First-principles data

compound & symmetry & method & remark & E_form [eV/atom] \\
\hline
CaIn2S4 & I422 & GGA-PBEsol & - & -0.96 \\
Ga2Tl & I4/mmm & WC & - & 0.06 \\
MoPbSe4 & P-1 & PET-OMat-S (machine-learned potential) & doubtful: it relaxed to a cell whose proportions differ from the given one's by over 8% & -0.34 \\
HfIrMn & Imma & PET-OMat-S (machine-learned potential) & - & -0.64 \\